First-principles data

- tetragonal Ac1 O4 V1 [I41/a, No. 88]: r2SCAN volume 14 Å³ per atom
- rhombohedral Cs1 H1 O3 S1 [R3m, No. 160]: PBE net magnetic moment 0.0 μB per atom